{"compound": "NiRuF6", "space_group": "P312, No. 149", "system": "-1% [1-100] uniaxial strain", "method": "r2SCAN", "average volume per atom [Å³/atom]": 12}